First-principles data

- Sr₂Pt₃Al₄Ge in #115: DFT (r2SCAN) Pt 5d orbital occupancy per atom 9.2, occupied Pt 5d band centre relative to E_F -3.69 eV, Al 3p orbital occupancy per atom 2.2, occupied Al 3p band centre relative to E_F -3.36 eV, Ge 4s orbital occupancy per atom 1.4, occupied Ge 4s band centre relative to E_F -8.67 eV